Computed values

MgAlGaO4 [Imma] | MACE-MPA-0+D3(BJ) (machine-learned potential) | formation energy: -2.8 eV/atom